{"formula": "ATS-type SiO2 at 330 K and 3 bar", "case": "5% Cl2 in N2, emptied to 0.02 bar", "xc": "Our DFT code (PBE-D4)", "working capacity (WC) [mmol/g]": 1.39}
{"formula": "cancrinite-type GaPO4 at 8 bar and 315 K", "case": "10% CF4 in N2, emptied to 0.02 bar", "xc": "VASP (PBE-TS)", "working capacity (WC) [mmol/g]": 0.173, "proportion of the adsorbed gas released [%]": 20.3}
{"formula": "BPO4 (ATS topology) at T = 380 K and p = 8 bar", "case": "5% Cl2 in N2, emptied to 0.02 bar", "xc": "VASP (PBE-D3)", "working capacity (WC) [mmol/g]": 0.699}
{"formula": "SiGeO4 in the SSZ-35 (STF) framework at 2 bar and 320 K", "case": "5% Cl2 in N2, emptied to 0.02 bar", "xc": "VASP (rev-vdW-DF2)", "working capacity (WC) [mmol/g]": 0.293}